At the r2SCAN+rVV10 level, a free-standing (100) film of 6 cation layers cut from polar orthorhombic (Pca21) Hf0.5Zr0.5O2 (polar axis c, Hf and Zr in alternate planes, 1×2 cell, bare, doped with 1 Be for Hf and 1 O vacancy per 51 Å² cell, dopants in the outermost cation layer at the face with the lower vacuum level before doping) (remark: this method missed its lab check; the doped film is only metastable with the dopants in the middle; includes a rearrangement of a face with the dopants in the middle) shows a segregation energy from the film's middle (negative if favorable) of -3.069 eV per Be.

According to one-shot HSE06 on r2SCAN+rVV10 orbitals and geometries, a free-standing rock-salt (Fm-3m) MgO(100) slab with 7 cation layers (3×3 cell, bare, 1 Be_Mg per 79 Å² cell, dopants in the second cation layer) (remark: the same calculation in r2SCAN+rVV10 missed its lab check) has a segregation energy from the film's middle (negative if favorable) of -0.071 eV per Be.

At the PBEsol on r2SCAN+rVV10 geometries level, a free-standing (001) film of 6 cation layers cut from polar orthorhombic (Pca21) ZrO2 (polar axis c, 1×2 cell, with 2 × (OH⁻ added on the positive face and H⁺ added on the negative face), doped with 1 Be for Zr and 1 O vacancy per 53 Å² cell, dopants in the outermost cation layer at the polarization's positive face) (remark: the same calculation in r2SCAN+rVV10 missed its lab check; includes a lasting rearrangement of the host; includes a rearrangement of a face with the dopants in the middle) shows a segregation energy from the film's middle (negative if favorable) of -0.479 eV per Be.

According to LDA on r2SCAN+rVV10 geometries, a free-standing (0001) film of 7 cation layers cut from wurtzite (P63mc) ZnO (2×2 cell, with 2 × (OH⁻ added on the positive face and H⁺ added on the negative face), doped with 1 Be for Zn per 36 Å² cell, dopants in the outermost cation layer at the polarization's positive face) (remark: the same calculation in r2SCAN+rVV10 missed its lab check) has a segregation energy from the film's middle (negative if favorable) of -0.150 eV per Be.

According to LDA on r2SCAN+rVV10 geometries, a free-standing rutile (P42/mnm) TiO$_{2}$(110) slab with 6 cation layers (Be-doped on Ti sites in a 2×1 cell, 1 Be and 1 O vacancy per 38 Å² cell, bare, dopants in the outermost cation layer) (remark: the same calculation in r2SCAN+rVV10 missed its lab check) has a segregation energy from the film's middle (negative if favorable) of -0.775 eV per Be.